Task: estimate the r²SCAN result for IrSbTe (No. 14).
Answer: Bader volume averaged over Ir sites 21.5 Å³, Bader volume averaged over Sb sites 22.4 Å³ and Bader volume averaged over Te sites 25.8 Å³

Task: estimate the r²SCAN result for Rb3Tl3PbO8 (R-3m).
Answer: electron mass m* in the basal (ab) plane 0.32 mₑ and electron effective mass along c 0.46 mₑ